{"formula": "ZnPt3La2Si4", "sg": "P-4m2", "xc": "r2SCAN", "mean formation energy of a set of vacancies [eV]": 1.49}
{"formula": "full-Heusler AlFeCo2", "xc": "r2SCAN", "mean formation energy of a set of vacancies [eV]": 1.89}
{"formula": "SnFe3Ge", "sg": "R-3m", "xc": "r2SCAN", "mean formation energy of a set of vacancies [eV]": 1.39}
{"formula": "MoPt2", "sg": "Immm", "xc": "r2SCAN", "mean formation energy of a set of vacancies [eV]": 1.91}